GGA-PBEsol predicts that Al4AsSb3 (#121) (-2.4% biaxial strain in the (001) plane) (remark: without LO-TO splitting) has a maximum zone-center phonon frequency (no LO-TO splitting) of 360 1/cm.
GGA-PBEsol gives the niobium platinum silicide NbPtSi (#216) (remark: without LO-TO splitting) a maximum zone-center phonon frequency (no LO-TO splitting) of 247 1/cm.